Simulation summary

formula & symmetry & functional & result \\
\hline
rhombohedral Ce3K3Se8Th & R-3m & DFT-HSE06 & calculated band gap 3.0 eV \\
orthorhombic CoRh5V2 & Pbam & DFT-r2SCAN & mean Bader charge (V) 1.27 e; mean Bader charge (Co) 0.07 e; mean Bader charge (Rh) -0.52 e \\
rhombohedral Ru4ScZr3 & R-3m & DFT-r2SCAN & reflectance (450 nm) 47 %; reflectance (550 nm) 48 %; reflectance (633 nm) 54 %; reflectance (650 nm) 55 % \\
triclinic Mn8MoZr3 & P1 & DFT-r2SCAN & elastic constant (C11) 182 GPa; elastic constant (C12) 39.3 GPa; elastic constant (C13) 39.5 GPa; elastic constant (C22) 196 GPa; elastic constant (C23) 33.3 GPa; elastic constant (C33) 194 GPa \\
monoclinic Mo3O10Rb2 & C2/c & r2SCAN with spin–orbit coupling & valence spin splitting 0.00 meV; valence spin splitting coefficient α 0.00 eV Å; conduction spin splitting 0.00 meV; conduction spin splitting coefficient α 0.00 eV Å \\
NaAlSi & P4/nmm & DFT-r2SCAN & formation energy -0.1 eV per atom \\
monoclinic B2BaO5Zn & C2 & DFT-HSE06 & calculated least direct gap 5.92 eV; calculated band gap with spin-orbit coupling 5.45 eV \\
tetragonal CH3NdO7S & P41 & r2SCAN+rVV10 & elastic constant (C16) 4.0 GPa \\
tetragonal Au4Ge3MgSr2 & P-4m2 & DFT-r2SCAN & mean interband ε2 from 800 to 2500 nm 26 \\
CuMg4O5 & I4/mmm & r2SCAN+U & interband onset 1.50 eV; sunlight absorbed by an opaque piece 89 %; daylight through a 10 nm film 92 %; width of hyperbolic range 0.38 eV; mean interband ε2 from 800 to 2500 nm 0.64 \\
monoclinic C2H5N4Cl & P21 & r2SCAN+rVV10 & formation energy -0.1 eV per atom \\
Ba3Ag2In & Cmmm & DFT-r2SCAN & resistivity times mean free path along worst axis 33.5 ×10⁻¹⁶ Ω m² \\
rhombohedral O7Pa2Pb & R-3m & r2SCAN shifted to the HSE06 gap & calculated onset above band gap 0.59 eV; onset of direct absorption at 10 per μm 2.48 eV; direct absorption at 589 nm 0.00 per μm; efficiency of an ideal solar cell 0.5 μm thick by direct absorption 9.4 % \\
monoclinic Co2Rh & C2/m & DFT-r2SCAN & site moments (Rh) 0.90 μB \\
monoclinic As3O9Y & Cc & DFT-r2SCAN & nearest neighbours (As–O) 1.63 Å; nearest neighbours (Y–O) 2.24 Å \\
monoclinic Sr2Zn & C2/m & DFT-r2SCAN & electrons per atom (filled shells, Zn 3d) 10; band centre from the Fermi level (filled shells, Zn 3d) -7.28 eV \\